Relaxed structures from a DFT study of O3 adsorbed on Ru(10-15) precovered with 1.2 chd per nm²

They can include metastable forms and reference structures, such as a clean host or a free molecule. Learned potentials proposed many of the starting structures, and made any amorphous part.

A slab (C12H16O3Ru100), relaxed in rev-vdW-DF2 with the first 50 atoms held:
131
Lattice="14.2115 0 0 -6.4626 11.9131 0 0 0 25" pbc="T T F"
Ru 7.378 0.919 6
Ru 6.086 3.301 6
Ru 4.793 5.684 6
Ru 3.501 8.067 6
Ru 2.208 10.449 6
Ru 0.273 0.148 6.134
Ru -1.02 2.53 6.134
Ru -2.312 4.913 6.134
Ru -3.605 7.296 6.134
Ru -4.897 9.678 6.134
Ru 4.793 1.058 6.803
Ru 3.501 3.441 6.803
Ru 2.208 5.824 6.803
Ru 0.916 8.206 6.803
Ru -0.377 10.589 6.803
Ru 11.899 0.287 6.937
Ru 10.607 2.67 6.937
Ru 9.314 5.053 6.937
Ru 8.022 7.435 6.937
Ru 6.729 9.818 6.937
Ru 2.208 1.198 7.607
Ru 0.916 3.581 7.607
Ru -0.377 5.963 7.607
Ru -1.669 8.346 7.607
Ru -2.962 10.729 7.607
Ru 9.314 0.427 7.741
Ru 8.022 2.81 7.741
Ru 6.729 5.192 7.741
Ru 5.437 7.575 7.741
Ru 4.144 9.957 7.741
Ru -0.377 1.338 8.411
Ru -1.669 3.72 8.411
Ru -2.962 6.103 8.411
Ru -4.254 8.485 8.411
Ru -5.547 10.868 8.411
Ru 6.729 0.567 8.544
Ru 5.437 2.949 8.544
Ru 4.144 5.332 8.544
Ru 2.852 7.714 8.544
Ru 1.559 10.097 8.544
Ru 11.25 1.477 9.214
Ru 9.957 3.86 9.214
Ru 8.665 6.242 9.214
Ru 7.372 8.625 9.214
Ru 6.08 11.008 9.214
Ru 4.144 0.706 9.348
Ru 2.852 3.089 9.348
Ru 1.559 5.471 9.348
Ru 0.267 7.854 9.348
Ru -1.026 10.237 9.348
Ru 8.668 1.622 10.008
Ru 7.379 4.006 10.005
Ru 6.087 6.385 10.004
Ru 4.785 8.775 10.009
Ru 3.504 11.158 10.041
Ru 1.573 0.853 10.121
Ru 0.272 3.233 10.128
Ru -1.018 5.606 10.125
Ru -2.314 8 10.125
Ru -3.6 10.377 10.126
Ru 6.089 1.76 10.796
Ru 4.788 4.141 10.799
Ru 3.487 6.522 10.791
Ru 2.2 8.901 10.783
Ru 0.908 11.301 10.794
Ru 11.866 3.369 10.914
Ru 10.595 5.739 10.948
Ru 9.299 8.119 10.935
Ru 7.999 10.518 10.934
Ru 13.176 0.977 10.955
Ru 2.169 4.269 11.641
Ru 0.876 6.628 11.617
Ru -0.401 9.037 11.638
Ru 10.595 1.146 11.711
Ru 3.473 1.894 11.651
Ru 9.296 3.5 11.708
Ru 7.993 5.888 11.723
Ru 6.72 8.272 11.69
Ru 5.438 10.657 11.709
Ru -1.702 11.412 11.656
Ru 0.92 2.03 12.314
Ru -0.44 4.371 12.342
Ru -1.675 6.795 12.319
Ru -3.014 9.163 12.339
Ru -4.277 11.574 12.314
Ru 7.964 1.249 12.474
Ru 6.673 3.625 12.476
Ru 5.407 5.979 12.456
Ru 4.136 8.379 12.495
Ru 2.802 10.786 12.493
Ru 8.692 9.394 13.107
Ru 5.479 1.443 13.23
Ru 12.606 2.151 13.171
Ru 4.194 3.812 13.231
Ru 11.331 4.581 13.163
Ru 10.012 6.964 13.157
Ru 0.267 10.984 13.221
Ru 2.879 6.224 13.267
Ru 1.523 8.589 13.256
Ru 7.445 11.719 13.277
H 8.772 3.854 14.425
H 3.17 10.957 14.444
O 12.997 1.014 14.578
C 4.7 8.266 14.609
H 5.729 7.876 14.66
O 7.957 10.244 14.705
C 3.693 7.259 15.02
H 5.343 10.306 15.03
C -3.365 6.717 15.22
C 2.074 9.184 15.248
C 10.736 4.217 15.26
C -2.719 5.413 15.265
H 7.594 5.675 15.273
C 9.429 6.816 15.264
C 2.369 7.77 15.298
C 3.199 10.2 15.308
C 9.222 4.238 15.365
H -2.744 7.597 15.413
C 4.59 9.583 15.369
H -1.655 5.377 15.515
H 11.234 3.305 15.603
H 4.026 6.371 15.581
H 9.003 7.778 15.575
C 8.613 5.614 15.69
H 1.647 7.109 15.788
H 1.155 9.475 15.773
O 7.735 9.925 15.963
H 8.916 3.506 16.133
H 3.039 10.886 16.16
H 4.828 9.368 16.431
H 8.5 5.705 16.789

A slab (C12H16O3Ru100), relaxed in rev-vdW-DF2 with the first 50 atoms held:
131
Lattice="14.2115 0 0 -6.4626 11.9131 0 0 0 25" pbc="T T F"
Ru 7.378 0.919 6
Ru 6.086 3.301 6
Ru 4.793 5.684 6
Ru 3.501 8.067 6
Ru 2.208 10.449 6
Ru 0.273 0.148 6.134
Ru -1.02 2.53 6.134
Ru -2.312 4.913 6.134
Ru -3.605 7.296 6.134
Ru -4.897 9.678 6.134
Ru 4.793 1.058 6.803
Ru 3.501 3.441 6.803
Ru 2.208 5.824 6.803
Ru 0.916 8.206 6.803
Ru -0.377 10.589 6.803
Ru 11.899 0.287 6.937
Ru 10.607 2.67 6.937
Ru 9.314 5.053 6.937
Ru 8.022 7.435 6.937
Ru 6.729 9.818 6.937
Ru 2.208 1.198 7.607
Ru 0.916 3.581 7.607
Ru -0.377 5.963 7.607
Ru -1.669 8.346 7.607
Ru -2.962 10.729 7.607
Ru 9.314 0.427 7.741
Ru 8.022 2.81 7.741
Ru 6.729 5.192 7.741
Ru 5.437 7.575 7.741
Ru 4.144 9.957 7.741
Ru -0.377 1.338 8.411
Ru -1.669 3.72 8.411
Ru -2.962 6.103 8.411
Ru -4.254 8.485 8.411
Ru -5.547 10.868 8.411
Ru 6.729 0.567 8.544
Ru 5.437 2.949 8.544
Ru 4.144 5.332 8.544
Ru 2.852 7.714 8.544
Ru 1.559 10.097 8.544
Ru 11.25 1.477 9.214
Ru 9.957 3.86 9.214
Ru 8.665 6.242 9.214
Ru 7.372 8.625 9.214
Ru 6.08 11.008 9.214
Ru 4.144 0.706 9.348
Ru 2.852 3.089 9.348
Ru 1.559 5.471 9.348
Ru 0.267 7.854 9.348
Ru -1.026 10.237 9.348
Ru 8.67 1.627 10.007
Ru 7.382 4.005 10.007
Ru 6.086 6.384 10.019
Ru 4.791 8.762 10.019
Ru 3.501 11.16 10.011
Ru 1.575 0.85 10.124
Ru 0.261 3.23 10.119
Ru -1.014 5.607 10.135
Ru -2.312 7.997 10.111
Ru -3.595 10.377 10.12
Ru 6.083 1.761 10.796
Ru 4.776 4.142 10.802
Ru 3.488 6.518 10.813
Ru 2.192 8.914 10.813
Ru 0.918 11.295 10.791
Ru 13.166 0.99 10.921
Ru 9.301 8.126 10.944
Ru 7.999 10.503 10.936
Ru 11.884 3.372 10.967
Ru 10.597 5.738 10.954
Ru 3.481 1.883 11.646
Ru 0.886 6.696 11.565
Ru -0.399 9.045 11.642
Ru 10.585 1.133 11.711
Ru 9.307 3.504 11.713
Ru 2.186 4.255 11.671
Ru 7.995 5.88 11.718
Ru 6.703 8.257 11.731
Ru 5.391 10.65 11.717
Ru -1.698 11.419 11.65
Ru 0.89 1.948 12.33
Ru -1.681 6.807 12.312
Ru -2.983 9.18 12.32
Ru -4.272 11.525 12.319
Ru -0.358 4.45 12.38
Ru 7.97 1.239 12.473
Ru 6.664 3.635 12.473
Ru 5.357 6.03 12.491
Ru 4.122 8.405 12.464
Ru 2.804 10.776 12.474
Ru 10.023 7.012 13.136
Ru 8.72 9.34 13.086
Ru 7.384 11.678 13.112
Ru 5.486 1.432 13.228
Ru 12.617 2.169 13.153
Ru 11.328 4.64 13.173
Ru 0.307 10.984 13.222
Ru 4.245 3.813 13.255
Ru 2.854 6.128 13.295
Ru 1.596 8.644 13.319
O 1.418 4.63 13.517
H 1.262 2.225 14.363
H 8.588 4.204 14.457
O 2.194 7.371 14.835
O 0.749 7.575 14.781
C 6.445 11.817 15.11
C 12.472 1.285 15.19
C -0.79 2.351 15.193
C 10.59 4.462 15.242
C -2.793 5.616 15.248
C -3.368 6.951 15.189
C 9.425 7.107 15.224
H 5.684 11.033 15.166
C 0.695 2.059 15.328
H 7.527 6.082 15.348
C 7.831 11.504 15.252
C 9.079 4.562 15.384
H -2.703 7.801 15.361
H 11.424 1.467 15.452
H -1.733 5.541 15.51
H 9.057 8.107 15.5
H 8.07 10.471 15.541
H 2.059 0.397 15.613
H -1.108 3.316 15.592
H 11.03 3.539 15.623
C 8.558 5.969 15.722
C 1.007 0.644 15.825
H 1.163 2.815 15.981
H 8.757 3.854 16.167
H 8.504 6.077 16.823
H 0.89 0.628 16.927

A slab (C12H16O3Ru100), relaxed in rev-vdW-DF2 with the first 50 atoms held:
131
Lattice="14.2115 0 0 -6.4626 11.9131 0 0 0 25" pbc="T T F"
Ru 7.378 0.919 6
Ru 6.086 3.301 6
Ru 4.793 5.684 6
Ru 3.501 8.067 6
Ru 2.208 10.449 6
Ru 0.273 0.148 6.134
Ru -1.02 2.53 6.134
Ru -2.312 4.913 6.134
Ru -3.605 7.296 6.134
Ru -4.897 9.678 6.134
Ru 4.793 1.058 6.803
Ru 3.501 3.441 6.803
Ru 2.208 5.824 6.803
Ru 0.916 8.206 6.803
Ru -0.377 10.589 6.803
Ru 11.899 0.287 6.937
Ru 10.607 2.67 6.937
Ru 9.314 5.053 6.937
Ru 8.022 7.435 6.937
Ru 6.729 9.818 6.937
Ru 2.208 1.198 7.607
Ru 0.916 3.581 7.607
Ru -0.377 5.963 7.607
Ru -1.669 8.346 7.607
Ru -2.962 10.729 7.607
Ru 9.314 0.427 7.741
Ru 8.022 2.81 7.741
Ru 6.729 5.192 7.741
Ru 5.437 7.575 7.741
Ru 4.144 9.957 7.741
Ru -0.377 1.338 8.411
Ru -1.669 3.72 8.411
Ru -2.962 6.103 8.411
Ru -4.254 8.485 8.411
Ru -5.547 10.868 8.411
Ru 6.729 0.567 8.544
Ru 5.437 2.949 8.544
Ru 4.144 5.332 8.544
Ru 2.852 7.714 8.544
Ru 1.559 10.097 8.544
Ru 11.25 1.477 9.214
Ru 9.957 3.86 9.214
Ru 8.665 6.242 9.214
Ru 7.372 8.625 9.214
Ru 6.08 11.008 9.214
Ru 4.144 0.706 9.348
Ru 2.852 3.089 9.348
Ru 1.559 5.471 9.348
Ru 0.267 7.854 9.348
Ru -1.026 10.237 9.348
Ru 8.669 1.62 10.006
Ru 7.379 4 10.024
Ru 6.084 6.382 10.025
Ru 4.789 8.764 10.015
Ru 3.499 11.153 10.014
Ru 1.565 0.854 10.129
Ru 0.282 3.227 10.132
Ru -1.017 5.612 10.105
Ru -2.307 7.997 10.119
Ru -3.6 10.385 10.123
Ru 6.096 1.774 10.799
Ru 4.786 4.128 10.794
Ru 3.499 6.53 10.813
Ru 2.205 8.893 10.809
Ru 0.904 11.29 10.812
Ru 11.897 3.365 10.942
Ru 10.604 5.747 10.939
Ru 9.3 8.132 10.937
Ru 8.008 10.521 10.921
Ru 13.17 0.982 10.956
Ru 2.181 4.256 11.605
Ru -0.406 9.032 11.594
Ru 10.59 1.113 11.708
Ru 3.471 1.901 11.679
Ru 9.287 3.501 11.719
Ru 8.032 5.897 11.695
Ru 0.889 6.672 11.666
Ru 6.686 8.255 11.727
Ru 5.409 10.646 11.713
Ru -1.683 11.414 11.666
Ru 0.881 2.047 12.333
Ru -0.381 4.412 12.308
Ru -1.69 6.804 12.311
Ru -2.97 9.157 12.312
Ru -4.278 11.538 12.337
Ru 7.954 1.249 12.494
Ru 6.809 3.6 12.518
Ru 5.457 6.112 12.515
Ru 4.095 8.375 12.507
Ru 2.862 10.797 12.45
Ru 11.316 4.631 13.132
Ru 10.025 6.969 13.083
Ru 8.696 9.313 13.113
Ru 7.441 11.708 13.149
Ru 5.472 1.383 13.231
Ru 12.577 2.24 13.161
Ru 4.111 3.747 13.333
Ru 2.804 6.232 13.293
Ru 1.639 8.532 13.303
Ru 0.288 11.029 13.303
O 5.841 4.684 13.852
H -3.924 11.892 14.346
H 9.811 1.836 14.427
O 3.06 4.851 14.519
O 0.78 9.694 14.541
C 7.814 9.448 15.131
C 0.491 0.002 15.195
C 11.811 2.05 15.227
C -2.1 4.534 15.193
C 10.696 4.717 15.214
H 7.083 8.639 15.214
C 9.212 9.19 15.246
C 7.332 10.815 15.196
C -1.553 3.188 15.252
H 8.778 3.729 15.326
C -4.476 11.682 15.316
C 10.302 2.179 15.36
H -1.421 5.371 15.377
H -0.499 3.088 15.528
H 10.346 5.723 15.492
H 9.498 8.169 15.537
H 6.279 10.963 15.457
H 0.134 0.95 15.601
H 12.23 1.113 15.597
H -3.042 10.07 15.553
C 9.805 3.595 15.703
C -4.098 10.276 15.793
H 2.43 0.533 15.979
H 9.96 1.473 16.136
H 9.749 3.698 16.804
H -4.182 10.251 16.898

A slab (C12H16O3Ru100), relaxed in rev-vdW-DF2 with the first 50 atoms held:
131
Lattice="14.2115 0 0 -6.4626 11.9131 0 0 0 25" pbc="T T F"
Ru 7.378 0.919 6
Ru 6.086 3.301 6
Ru 4.793 5.684 6
Ru 3.501 8.067 6
Ru 2.208 10.449 6
Ru 0.273 0.148 6.134
Ru -1.02 2.53 6.134
Ru -2.312 4.913 6.134
Ru -3.605 7.296 6.134
Ru -4.897 9.678 6.134
Ru 4.793 1.058 6.803
Ru 3.501 3.441 6.803
Ru 2.208 5.824 6.803
Ru 0.916 8.206 6.803
Ru -0.377 10.589 6.803
Ru 11.899 0.287 6.937
Ru 10.607 2.67 6.937
Ru 9.314 5.053 6.937
Ru 8.022 7.435 6.937
Ru 6.729 9.818 6.937
Ru 2.208 1.198 7.607
Ru 0.916 3.581 7.607
Ru -0.377 5.963 7.607
Ru -1.669 8.346 7.607
Ru -2.962 10.729 7.607
Ru 9.314 0.427 7.741
Ru 8.022 2.81 7.741
Ru 6.729 5.192 7.741
Ru 5.437 7.575 7.741
Ru 4.144 9.957 7.741
Ru -0.377 1.338 8.411
Ru -1.669 3.72 8.411
Ru -2.962 6.103 8.411
Ru -4.254 8.485 8.411
Ru -5.547 10.868 8.411
Ru 6.729 0.567 8.544
Ru 5.437 2.949 8.544
Ru 4.144 5.332 8.544
Ru 2.852 7.714 8.544
Ru 1.559 10.097 8.544
Ru 11.25 1.477 9.214
Ru 9.957 3.86 9.214
Ru 8.665 6.242 9.214
Ru 7.372 8.625 9.214
Ru 6.08 11.008 9.214
Ru 4.144 0.706 9.348
Ru 2.852 3.089 9.348
Ru 1.559 5.471 9.348
Ru 0.267 7.854 9.348
Ru -1.026 10.237 9.348
Ru 8.677 1.627 10.013
Ru 7.385 3.999 10.011
Ru 6.091 6.383 10.011
Ru 4.786 8.768 10.014
Ru 3.496 11.151 10.013
Ru 1.57 0.85 10.128
Ru 0.274 3.232 10.112
Ru -1.017 5.618 10.13
Ru -2.32 7.992 10.117
Ru -3.602 10.386 10.127
Ru 6.082 1.758 10.796
Ru 4.794 4.143 10.79
Ru 3.497 6.512 10.813
Ru 2.196 8.903 10.811
Ru 0.905 11.279 10.801
Ru 13.179 0.979 10.949
Ru 11.884 3.369 10.946
Ru 10.598 5.747 10.942
Ru 9.295 8.129 10.921
Ru 7.991 10.513 10.959
Ru 3.479 1.884 11.649
Ru 2.192 4.269 11.644
Ru 0.924 6.619 11.575
Ru -1.701 11.418 11.648
Ru 10.579 1.118 11.717
Ru 9.303 3.506 11.732
Ru 8.004 5.881 11.715
Ru 6.696 8.255 11.712
Ru -0.402 9.052 11.656
Ru 5.411 10.647 11.711
Ru 0.909 2.037 12.313
Ru -0.399 4.406 12.318
Ru -3.032 9.183 12.33
Ru -4.298 11.573 12.331
Ru -1.625 6.796 12.383
Ru 7.972 1.231 12.472
Ru 6.675 3.623 12.475
Ru 5.39 6.005 12.474
Ru 4.122 8.4 12.46
Ru 2.802 10.739 12.489
Ru 12.6 2.245 13.135
Ru 11.33 4.602 13.086
Ru 9.979 6.933 13.12
Ru 8.71 9.318 13.149
Ru 5.481 1.436 13.228
Ru 4.205 3.803 13.223
Ru 7.404 11.775 13.168
Ru 2.942 6.163 13.323
Ru 1.52 8.585 13.292
Ru 0.337 11.019 13.253
O -0.536 8.196 13.501
H -2.696 9.496 14.398
H 4.605 11.359 14.401
O 1.612 6.051 14.805
O 2.223 7.377 14.839
C 9.042 7.054 15.112
C -0.844 2.139 15.209
C 11.952 2.322 15.212
H 8.31 6.244 15.172
C 8.557 8.419 15.187
C -4.748 9.52 15.215
C 6.6 11.568 15.219
C -0.3 0.791 15.264
H 10.032 1.335 15.294
C 10.439 6.798 15.259
C 5.09 11.697 15.34
H -0.168 2.976 15.401
H 7.499 8.564 15.43
C -3.254 9.287 15.359
H 11.598 3.327 15.487
H 10.72 5.774 15.543
H 0.749 0.686 15.555
H -1.826 7.679 15.62
H -5.115 10.463 15.623
H 7.012 10.627 15.588
C 11.054 1.198 15.684
C -2.886 7.879 15.837
H -2.823 10.046 16.035
H 4.74 10.987 16.109
H 10.985 1.296 16.785
H -3.003 7.845 16.939

A slab (C12H16O3Ru100), relaxed in rev-vdW-DF2 with the first 50 atoms held:
131
Lattice="14.2115 0 0 -6.4626 11.9131 0 0 0 27.5" pbc="T T F"
Ru 7.378 0.919 6
Ru 6.086 3.301 6
Ru 4.793 5.684 6
Ru 3.501 8.067 6
Ru 2.208 10.449 6
Ru 0.273 0.148 6.134
Ru -1.02 2.53 6.134
Ru -2.312 4.913 6.134
Ru -3.605 7.296 6.134
Ru -4.897 9.678 6.134
Ru 4.793 1.058 6.803
Ru 3.501 3.441 6.803
Ru 2.208 5.824 6.803
Ru 0.916 8.206 6.803
Ru -0.377 10.589 6.803
Ru 11.899 0.287 6.937
Ru 10.607 2.67 6.937
Ru 9.314 5.053 6.937
Ru 8.022 7.435 6.937
Ru 6.729 9.818 6.937
Ru 2.208 1.198 7.607
Ru 0.916 3.581 7.607
Ru -0.377 5.963 7.607
Ru -1.669 8.346 7.607
Ru -2.962 10.729 7.607
Ru 9.314 0.427 7.741
Ru 8.022 2.81 7.741
Ru 6.729 5.192 7.741
Ru 5.437 7.575 7.741
Ru 4.144 9.957 7.741
Ru -0.377 1.338 8.41
Ru -1.669 3.72 8.41
Ru -2.962 6.103 8.41
Ru -4.254 8.485 8.41
Ru -5.547 10.868 8.41
Ru 6.729 0.567 8.544
Ru 5.437 2.949 8.544
Ru 4.144 5.332 8.544
Ru 2.852 7.714 8.544
Ru 1.559 10.097 8.544
Ru 11.25 1.477 9.214
Ru 9.957 3.86 9.214
Ru 8.665 6.242 9.214
Ru 7.372 8.625 9.214
Ru 6.08 11.008 9.214
Ru 4.144 0.706 9.348
Ru 2.852 3.089 9.348
Ru 1.559 5.471 9.348
Ru 0.267 7.854 9.348
Ru -1.026 10.237 9.348
Ru 8.669 1.622 10.008
Ru 7.379 4.004 10.006
Ru 6.089 6.389 10.012
Ru 4.795 8.766 10.011
Ru 3.5 11.153 10.011
Ru 1.572 0.852 10.129
Ru 0.274 3.237 10.129
Ru -1.011 5.612 10.128
Ru -2.308 7.999 10.113
Ru -3.597 10.383 10.12
Ru 6.083 1.758 10.797
Ru 4.788 4.14 10.8
Ru 3.495 6.522 10.797
Ru 2.203 8.906 10.798
Ru 0.912 11.289 10.799
Ru 13.17 0.986 10.926
Ru 9.3 8.128 10.946
Ru 8.002 10.51 10.943
Ru 11.876 3.364 10.961
Ru 10.594 5.743 10.951
Ru 0.896 6.654 11.646
Ru -0.398 9.036 11.649
Ru -1.692 11.416 11.649
Ru 10.583 1.116 11.712
Ru 3.48 1.887 11.653
Ru 9.296 3.5 11.71
Ru 2.18 4.266 11.654
Ru 7.994 5.882 11.717
Ru 6.707 8.264 11.729
Ru 5.403 10.651 11.718
Ru 0.892 2.01 12.339
Ru -0.417 4.427 12.336
Ru -1.672 6.797 12.313
Ru -2.985 9.186 12.32
Ru -4.269 11.532 12.325
Ru 7.968 1.237 12.474
Ru 6.674 3.622 12.476
Ru 5.382 6.007 12.474
Ru 4.091 8.385 12.475
Ru 2.797 10.767 12.475
Ru 10.026 7.011 13.137
Ru 8.721 9.344 13.09
Ru 7.401 11.699 13.117
Ru 5.483 1.433 13.235
Ru 12.608 2.175 13.156
Ru 4.196 3.821 13.238
Ru 11.291 4.622 13.172
Ru 2.897 6.195 13.236
Ru 1.608 8.581 13.238
Ru 0.314 10.964 13.238
H 1.235 2.357 14.364
H 8.524 4.174 14.444
C 6.518 11.816 15.137
C 12.499 1.267 15.209
C -0.811 2.368 15.214
C 10.522 4.423 15.243
C -3.4 6.906 15.207
C 9.396 7.083 15.217
H 5.788 11.005 15.213
C 0.684 2.139 15.336
C -2.85 5.562 15.272
H 7.482 6.084 15.295
C 7.916 11.56 15.255
C 9.013 4.541 15.37
H -2.728 7.746 15.396
H 11.447 1.415 15.474
H 9.039 8.088 15.494
H 8.203 10.537 15.539
H 2.119 0.53 15.575
H -1.172 3.303 15.646
H 10.947 3.494 15.628
H -1.801 5.461 15.567
C 8.503 5.957 15.692
C 1.062 0.734 15.809
H 1.113 2.897 16.013
H 8.684 3.846 16.161
H 8.428 6.066 16.791
H 0.964 0.71 16.912
O 12.057 3.649 18.475
O -0.208 2.639 18.823
O -1.307 3.126 19.318

A slab (C12H16O3Ru100), relaxed in rev-vdW-DF2 with the first 50 atoms held:
131
Lattice="14.2115 0 0 -6.4626 11.9131 0 0 0 27.5" pbc="T T F"
Ru 7.378 0.919 6
Ru 6.086 3.301 6
Ru 4.793 5.684 6
Ru 3.501 8.067 6
Ru 2.208 10.449 6
Ru 0.273 0.148 6.134
Ru -1.02 2.53 6.134
Ru -2.312 4.913 6.134
Ru -3.605 7.296 6.134
Ru -4.897 9.678 6.134
Ru 4.793 1.058 6.803
Ru 3.501 3.441 6.803
Ru 2.208 5.824 6.803
Ru 0.916 8.206 6.803
Ru -0.377 10.589 6.803
Ru 11.899 0.287 6.937
Ru 10.607 2.67 6.937
Ru 9.314 5.053 6.937
Ru 8.022 7.435 6.937
Ru 6.729 9.818 6.937
Ru 2.208 1.198 7.607
Ru 0.916 3.581 7.607
Ru -0.377 5.963 7.607
Ru -1.669 8.346 7.607
Ru -2.962 10.729 7.607
Ru 9.314 0.427 7.741
Ru 8.022 2.81 7.741
Ru 6.729 5.192 7.741
Ru 5.437 7.575 7.741
Ru 4.144 9.957 7.741
Ru -0.377 1.338 8.41
Ru -1.669 3.72 8.41
Ru -2.962 6.103 8.41
Ru -4.254 8.485 8.41
Ru -5.547 10.868 8.41
Ru 6.729 0.567 8.544
Ru 5.437 2.949 8.544
Ru 4.144 5.332 8.544
Ru 2.852 7.714 8.544
Ru 1.559 10.097 8.544
Ru 11.25 1.477 9.214
Ru 9.957 3.86 9.214
Ru 8.665 6.242 9.214
Ru 7.372 8.625 9.214
Ru 6.08 11.008 9.214
Ru 4.144 0.706 9.348
Ru 2.852 3.089 9.348
Ru 1.559 5.471 9.348
Ru 0.267 7.854 9.348
Ru -1.026 10.237 9.348
Ru 8.669 1.622 10.008
Ru 7.379 4.004 10.007
Ru 6.089 6.388 10.012
Ru 4.795 8.765 10.012
Ru 3.5 11.152 10.011
Ru 1.571 0.852 10.128
Ru 0.274 3.237 10.128
Ru -1.011 5.612 10.127
Ru -2.308 7.999 10.112
Ru -3.596 10.383 10.12
Ru 6.083 1.758 10.797
Ru 4.788 4.14 10.8
Ru 3.494 6.522 10.798
Ru 2.202 8.906 10.797
Ru 0.911 11.289 10.799
Ru 13.17 0.986 10.925
Ru 10.592 5.744 10.949
Ru 9.299 8.128 10.946
Ru 8.001 10.51 10.943
Ru 11.877 3.363 10.959
Ru 0.896 6.654 11.646
Ru -0.397 9.037 11.649
Ru -1.692 11.416 11.649
Ru 10.583 1.115 11.713
Ru 3.48 1.886 11.652
Ru 9.296 3.499 11.711
Ru 2.179 4.266 11.655
Ru 7.994 5.882 11.718
Ru 6.707 8.263 11.73
Ru 5.402 10.651 11.719
Ru 0.895 2.008 12.334
Ru -0.417 4.429 12.335
Ru -1.673 6.797 12.311
Ru -2.985 9.187 12.319
Ru -4.269 11.533 12.324
Ru 7.968 1.236 12.474
Ru 6.674 3.623 12.475
Ru 5.382 6.006 12.474
Ru 4.09 8.385 12.475
Ru 2.795 10.767 12.475
Ru 10.026 7.016 13.138
Ru 8.72 9.343 13.09
Ru 7.4 11.698 13.117
Ru 5.483 1.433 13.235
Ru 12.608 2.175 13.154
Ru 4.195 3.82 13.238
Ru 11.29 4.625 13.166
Ru 2.898 6.195 13.236
Ru 1.608 8.579 13.238
Ru 0.313 10.963 13.239
H 1.231 2.353 14.366
H 8.516 4.211 14.447
C 6.507 11.823 15.131
C 12.489 1.276 15.202
C -0.816 2.376 15.209
C 10.524 4.43 15.232
C -3.38 6.912 15.203
C 9.418 7.098 15.229
H 5.775 11.015 15.21
C 0.679 2.143 15.335
C -2.839 5.564 15.263
C 7.905 11.564 15.252
C 9.018 4.56 15.373
H 7.497 6.115 15.358
H -2.697 7.748 15.38
H 11.437 1.425 15.465
H -1.789 5.459 15.55
H 9.071 8.105 15.508
H 8.188 10.542 15.542
H 2.11 0.53 15.579
H -1.178 3.316 15.628
H 10.942 3.498 15.614
C 8.529 5.976 15.721
C 1.053 0.735 15.81
H 1.116 2.902 16.006
H 8.693 3.861 16.162
H 8.495 6.072 16.824
H 0.956 0.706 16.913
O 10.417 4.349 18.431
O 10.902 4.227 19.637
O 12.06 3.661 19.748

A slab (C12H16O3Ru100), relaxed in rev-vdW-DF2 with the first 50 atoms held:
131
Lattice="14.2115 0 0 -6.4626 11.9131 0 0 0 25" pbc="T T F"
Ru 7.378 0.919 6
Ru 6.086 3.301 6
Ru 4.793 5.684 6
Ru 3.501 8.067 6
Ru 2.208 10.449 6
Ru 0.273 0.148 6.134
Ru -1.02 2.53 6.134
Ru -2.312 4.913 6.134
Ru -3.605 7.296 6.134
Ru -4.897 9.678 6.134
Ru 4.793 1.058 6.803
Ru 3.501 3.441 6.803
Ru 2.208 5.824 6.803
Ru 0.916 8.206 6.803
Ru -0.377 10.589 6.803
Ru 11.899 0.287 6.937
Ru 10.607 2.67 6.937
Ru 9.314 5.053 6.937
Ru 8.022 7.435 6.937
Ru 6.729 9.818 6.937
Ru 2.208 1.198 7.607
Ru 0.916 3.581 7.607
Ru -0.377 5.963 7.607
Ru -1.669 8.346 7.607
Ru -2.962 10.729 7.607
Ru 9.314 0.427 7.741
Ru 8.022 2.81 7.741
Ru 6.729 5.192 7.741
Ru 5.437 7.575 7.741
Ru 4.144 9.957 7.741
Ru -0.377 1.338 8.411
Ru -1.669 3.72 8.411
Ru -2.962 6.103 8.411
Ru -4.254 8.485 8.411
Ru -5.547 10.868 8.411
Ru 6.729 0.567 8.544
Ru 5.437 2.949 8.544
Ru 4.144 5.332 8.544
Ru 2.852 7.714 8.544
Ru 1.559 10.097 8.544
Ru 11.25 1.477 9.214
Ru 9.957 3.86 9.214
Ru 8.665 6.242 9.214
Ru 7.372 8.625 9.214
Ru 6.08 11.008 9.214
Ru 4.144 0.706 9.348
Ru 2.852 3.089 9.348
Ru 1.559 5.471 9.348
Ru 0.267 7.854 9.348
Ru -1.026 10.237 9.348
Ru 8.669 1.622 10.008
Ru 7.379 4.004 10.006
Ru 6.088 6.389 10.011
Ru 4.795 8.765 10.011
Ru 3.501 11.153 10.011
Ru 1.573 0.851 10.128
Ru 0.274 3.238 10.127
Ru -1.011 5.612 10.127
Ru -2.308 8 10.113
Ru -3.596 10.383 10.121
Ru 6.083 1.758 10.797
Ru 4.788 4.14 10.8
Ru 3.496 6.522 10.797
Ru 2.203 8.906 10.797
Ru 0.912 11.289 10.799
Ru 13.169 0.985 10.924
Ru 10.594 5.745 10.95
Ru 9.3 8.127 10.947
Ru 8.002 10.509 10.941
Ru 11.876 3.364 10.956
Ru 0.895 6.654 11.646
Ru -0.397 9.037 11.649
Ru -1.692 11.415 11.65
Ru 10.583 1.115 11.713
Ru 3.481 1.887 11.652
Ru 9.296 3.501 11.709
Ru 2.181 4.266 11.654
Ru 7.994 5.881 11.716
Ru 6.706 8.264 11.728
Ru 5.402 10.651 11.719
Ru 0.892 2.008 12.335
Ru -0.417 4.428 12.333
Ru -1.671 6.797 12.312
Ru -2.986 9.185 12.321
Ru -4.269 11.531 12.323
Ru 7.969 1.237 12.473
Ru 6.675 3.622 12.474
Ru 5.383 6.007 12.474
Ru 4.091 8.385 12.475
Ru 2.798 10.768 12.475
Ru 12.611 2.176 13.149
Ru 10.019 7.006 13.138
Ru 8.72 9.345 13.089
Ru 7.403 11.699 13.115
Ru 5.483 1.433 13.235
Ru 4.199 3.822 13.238
Ru 11.293 4.624 13.164
Ru 2.896 6.194 13.235
Ru 1.609 8.581 13.238
Ru 0.316 10.964 13.238
H 1.272 2.333 14.322
H 8.545 4.085 14.444
C 6.548 11.811 15.139
C 12.531 1.262 15.203
C -0.777 2.364 15.184
C 10.534 4.417 15.225
H 7.453 5.991 15.223
C -3.456 6.909 15.22
C 9.337 7.046 15.207
H 5.817 11.004 15.24
C -6.266 11.556 15.247
C 0.719 2.133 15.297
C -2.87 5.579 15.266
C 9.024 4.49 15.36
H -2.809 7.764 15.429
H 11.486 1.414 15.49
H -1.814 5.506 15.545
H 8.945 8.037 15.481
H 8.237 10.535 15.537
H 2.152 0.524 15.561
H -1.136 3.306 15.604
H 10.976 3.492 15.6
C 8.463 5.893 15.655
C 1.094 0.733 15.789
H 1.164 2.902 15.952
H 8.73 3.797 16.167
H 8.345 6.005 16.75
H 0.987 0.72 16.892
O 10.868 2.468 17.691
O 12.615 1.163 18.124
O 11.998 2.293 18.333
